First-principles data

Q: What does DFT-r2SCAN give for a tellurium substitutional on chlorine (Te_Cl) in Tl2PtCl6 [Fm-3m, no. 225] (1 in 24)?
A: The unit cell dimension a is 9.898 angstrom, the mean nearest-neighbor distance d_NN of the dopant site is 2.588 angstrom and the change in cell volume per atom is 1.601 %.

Task: estimate the DFT-r2SCAN result for an indium substitutional on silicon (In_Si) in ordered HfGe0.5Si0.5O4 [Cmm2, no. 35] (1 in 4).
Answer: unit cell dimension a 6.510 angstrom, b 6.538 angstrom, c 6.111 angstrom, mean dopant-site bond length (CN = 6) 2.117 angstrom and change in cell volume per atom 3.510 %

Task: estimate the DFT-HSE06 result for K3OBr [P4/mbm, no. 127].
Answer: unit cell dimension a 7.366 angstrom, c 5.241 angstrom, mass per unit volume 2.490 g/cm³, avg. NN distance r_NN 2.799 angstrom and minimum nearest-neighbour distance 2.616 angstrom

Task: estimate the DFT-r2SCAN result for a tin substitutional on chromium (Sn_Cr) in elpasolite K2NaCrF6 (1 in 4).
Answer: unit cell dimension a 8.343 angstrom, mean dopant-site bond length (CN = 6) 2.117 angstrom and change in cell volume per atom 4.021 %

Q: What does DFT-PBEsol give for ordered In0.2Ga0.6Al0.2Sb [Cm, no. 8]?
A: The unit cell dimension a is 7.603 angstrom, the b is 4.390 angstrom and the c is 18.10 angstrom.

Q: What does DFT-r2SCAN give for a gallium substitutional on silicon (Ga_Si) (site 5 of 5) in PtNi3Si5 [P3m1, no. 156] (1 in 20)?
A: The unit cell dimension a is 3.758 angstrom, the c is 9.877 angstrom, the mean dopant-site bond length (CN = 4) is 2.345 angstrom and the change in cell volume per atom is 0.552 %.

Q: What does DFT-r2SCAN give for a silicon substitutional on phosphorus (Si_P) (site 1 of 3) in ordered GaP0.75As0.25 [Cc, no. 9] (1 in 12)?
A: The unit cell dimension a is 7.718 angstrom, the b is 13.50 angstrom, the c is 7.501 angstrom, the mean dopant-site bond length (CN = 4) is 2.389 angstrom and the change in cell volume per atom is 0.454 %.

Task: estimate the DFT-r2SCAN result for a cadmium substitutional on copper (Cd_Cu) in Cu2Al3 [P-3m1, no. 164] (1 in 12).
Answer: unit cell dimension a 4.133 angstrom, c 5.069 angstrom, mean dopant-site bond length (CN = 11) 2.752 angstrom and change in cell volume per atom 3.065 %